Computed values

WMoRhAg [Pmmm] was studied in PBEsol+DMFT, where its highest long-lived on-site d-electron moment in the paramagnetic (PM) phase equals 0.197 μB, its largest instantaneous d-shell magnetic moment equals 1.769 μB and its quasiparticle mass renormalization equals 1.127. rhombohedral Au2RuBr6 [R-3] was studied in PBEsol+DMFT, where its highest long-lived on-site d-electron moment in the paramagnetic (PM) phase equals 0.161 μB, its largest instantaneous d-shell magnetic moment equals 1.264 μB and its quasiparticle mass renormalization equals 1.036. Within PBEsol+DMFT, tetragonal ZrVAg [P4/nmm] (2.5 GPa) is found to have a highest long-lived on-site d-electron moment in the paramagnetic (PM) phase of 0.259 μB, a largest instantaneous d-shell magnetic moment of 1.916 μB and a quasiparticle mass renormalization of 1.177. Within PBEsol+DMFT, Hf3NbCN3 [Pm-3m] is found to have a highest long-lived on-site d-electron moment in the paramagnetic (PM) phase of 0.140 μB, a largest instantaneous d-shell magnetic moment of 1.613 μB and a quasiparticle mass renormalization of 1.084. AlCo3Pt2 [P2/m] was studied in PBEsol+DMFT, where its highest long-lived on-site d-electron moment in the paramagnetic (PM) phase equals 0.657 μB, its largest instantaneous d-shell magnetic moment equals 1.563 μB and its quasiparticle mass renormalization equals 1.857. monoclinic Ti2SiO6 [C2] was studied in PBEsol+DMFT, where its highest long-lived on-site d-electron moment in the paramagnetic (PM) phase equals 0.000 μB and its largest instantaneous d-shell magnetic moment equals 1.194 μB. Within PBEsol+DMFT, tetragonal ZnNiP [I4/mmm] (with the lattice vectors of MgNiP) is found to have a highest long-lived on-site d-electron moment in the paramagnetic (PM) phase of 0.066 μB, a largest instantaneous d-shell magnetic moment of 0.960 μB and a quasiparticle mass renormalization of 1.220. cubic MgZrIrNi [F-43m] was studied in PBEsol+DMFT, where its highest long-lived on-site d-electron moment in the paramagnetic (PM) phase equals 0.102 μB, its largest instantaneous d-shell magnetic moment equals 0.994 μB and its quasiparticle mass renormalization equals 1.174.